DFT results

Compound  Space group  Method  Log moment slope with log volume  Hydrostatic bulk modulus [GPa]
MnFe4B2P  I4/mcm  r2SCAN  1.33  195